DFT results

* Rh(PF<sub>3</sub>)* → Rh* + PF<sub>3</sub>* on Rh(111) with 6.0 preadsorbed P atoms per nm², periodic surface cell of 1.01 square nanometres: rev-vdW-DF2 (remark: the barrier may be too high, as the path starts above the reactants' lowest state) d(Rh–P) at the transition state for the bond being cleaved 3.40 Å, ν‡ (magnitude of the imaginary frequency, fixed slab) 35 1/cm, net Bader charge of the adsorbate at the transition state 0.00 e, ZPE correction to the forward barrier -0.01 eV